Computed values

| crystal | symmetry | system | theory | remark | substitution energy [eV] |
|---|---|---|---|---|---|
| CsEuSi4 | Pmmm | point defect Sn(Si) (8-fold site), substituted fraction x = 1/16 | MACE-MPA-0 (machine-learned potential) | - | -0.02 |
| HfSiC2 | Cm | point defect Al(Si) (site 1 of 4), substituted fraction x = 1/12 | GGA-PBE | doubtful: it includes the strain energy of another functional's geometry | 0.52 |
| LiSc2Pt | Fm-3m | point defect Ti(Sc), substituted fraction x = 1/16 | r²SCAN | - | 0.75 |
| MgCu4Sn | F-43m | Bi substituting for Sn, 1 in 4 | DFT-LDA | doubtful: it includes the strain energy of another functional's geometry | 0.88 |
| Si2CGe | P-4m2 | point defect P(Ge), substituted fraction x = 1/8 | GGA-PBEsol | - | -0.58 |
| CsCl-type ruthenium monosilicide | - | point defect As(Si), substituted fraction x = 1/16 | rSCAN | doubtful: it includes the strain energy of another functional's geometry | 1.64 |
| platinum dialuminide | I4/mmm | point defect Ag(Pt), doped at 1 in 8, biaxially strained by +1% in the (001) plane | DFT-LDA | doubtful: it includes the strain energy of another functional's geometry | 2.31 |
| chalcopyrite CdSiAs2 | I-42d | In substituting for Cd, 1 in 8 | DFT-LDA | doubtful: it includes the strain energy of another functional's geometry | 0.65 |
| W3MoS5Se3 | P3m1 | point defect Sb(Se) (site 1 of 3), substituted fraction x = 1/9 | SevenNet-0+D3(BJ) (machine-learned potential) | - | 1.19 |
| zinc-blende GaAs | F-43m | Ge substituting for As, 1 in 16 | PET-OMat-S (machine-learned potential) | - | 0.91 |
| CuPt-ordered Ga2AsSb | R3m | point defect Ge(As), substituted fraction x = 1/7 | DFT-LDA | doubtful: it includes the strain energy of another functional's geometry | 0.71 |
| W3GeSi5 | Fmm2 | point defect Al(Si) (next to 3 Ge, 2 Si and 5 W), substituted fraction x = 1/15 | GGA-PBEsol | - | 0.17 |
| ThRu2Ge2 | I4/mmm | point defect As(Ge), substituted fraction x = 1/10 | r²SCAN | - | -0.37 |
| CuCd2GaS4 | I-42m | point defect Mg(Cu), substituted fraction x = 1/5 | r²SCAN | - | -0.97 |
| lithium sulphide | Immm | point defect Br(S), doped at 1 in 8, biaxially strained by +3.6% in the (110) plane | PET-OMat-S (machine-learned potential) | - | 1.44 |
| TiHfCN | R3m | point defect Mo(Hf), substituted fraction x = 1/7 | GGA-PBE | - | 2.13 |